Calculated properties

| Crystal | Symmetry | Case | Method | Result |
|---|---|---|---|---|
| Ta4VCN4 | Cm | - | DFT-PBE | N(E) within ~0.2 eV of E_F 0.403 states/eV per atom |
| Cu2HfGeO6 | R3, No. 146 | at p = 4 GPa | DFT-PBEsol | unit-cell edge length a 5.039 Å; unit-cell parameter c 13.83 Å; crystal density 7.768 g cm⁻³; mean nearest-neighbour (NN) spacing 1.936 Å |
| WMo3O12 | Pm | - | rev-vdW-DF2 | harmonic mean of the directional hole effective masses 1.776 m0 |
| disodium disilicate | Ccc2, No. 37 | +1% biaxial strain parallel to (001), zero out-of-plane strain | HSE06@PBE | theoretical band-gap energy 6.20 eV |